Calculated properties

Q: What does binary-encounter-Bethe (BEB) theory on G0W0 levels//ωB97X-D3(BJ) give for gaseous SnH2(OH2) (name: aquadihydridotin) (remark: not checked against measurements)?
A: The total electron ionization cross section at 10 eV is 0.658 Å², the total electron ionization cross section at 12 eV is 1.63 Å², the total electron ionization cross section at 15 eV is 2.99 Å², the total electron ionization cross section at 20 eV is 4.88 Å², the total electron ionization cross section at 30 eV is 7.08 Å² and the total electron ionization cross section at 50 eV is 8.28 Å².

Task: estimate the binary-encounter-Bethe (BEB) theory on G0W0 levels//ωB97X-D3(BJ) result for gaseous GaHCl (name: chlorohydridogallium) (remark: not checked against measurements).
Answer: total electron ionization cross section at 10 eV 0.149 Å², total electron ionization cross section at 12 eV 0.421 Å², total electron ionization cross section at 15 eV 1.56 Å², total electron ionization cross section at 20 eV 3.38 Å², total electron ionization cross section at 30 eV 5.52 Å² and total electron ionization cross section at 50 eV 7.04 Å²

Q: What does binary-encounter-Bethe (BEB) theory on G0W0 levels//ωB97X-D3(BJ) give for gaseous SI2 (name: sulfur diiodide) (remark: not checked against measurements)?
A: The total electron ionization cross section at 10 eV is 0.304 Å², the total electron ionization cross section at 12 eV is 1.78 Å², the total electron ionization cross section at 15 eV is 4.59 Å², the total electron ionization cross section at 20 eV is 8.37 Å², the total electron ionization cross section at 30 eV is 12.7 Å² and the total electron ionization cross section at 50 eV is 15.0 Å².

Task: estimate the binary-encounter-Bethe (BEB) theory on G0W0 levels//ωB97X-D3(BJ) result for gaseous AlS (name: aluminium monosulfide) (remark: not checked against measurements).
Answer: total electron ionization cross section at 10 eV 0.300 Å², total electron ionization cross section at 12 eV 1.46 Å², total electron ionization cross section at 15 eV 3.23 Å², total electron ionization cross section at 20 eV 5.33 Å², total electron ionization cross section at 30 eV 7.54 Å² and total electron ionization cross section at 50 eV 8.44 Å²